Simulation summary

We ran LDA on the (001) face of BeTl2GeTe4 (I-42m, #121) (16.4-Å-thick slab) (remark: doubtful: it includes the strain energy of another functional's geometry) and found that its surface energy is 0.68 J/m².

When Pb4Cd3SeTe6 (C2/m, #12) is calculated with SevenNet-0 (machine-learned potential), the formation energy is -0.41 eV per atom.

When Co-site Fe (site 4 of 4) in TiTaNb2Co8 (P3m1, #156) (1 of 24 replaced) is calculated with r2SCAN+rVV10 (remark: doubtful), the density of states within about 0.4 eV of the Fermi level is 1.207 states/eV per atom, the spin polarisation near the Fermi level is -19.15 %, the net spin moment of the cell is 36.6 μB and the largest spin moment on one atom is 2.623 μB.

We ran sX-LDA on a neutral Ba-site vacancy (site 2 of 2) in Ba3Hf2ZrO9 (P-3m1, #164) (45-atom supercell) (remark: doubtful: the cells may be in different spin or electronic states, so their differences needn't come from the stated change) and found that its calculated widest gap near the Fermi level is 4.254 eV and its largest spin moment on one atom is 0.333 μB.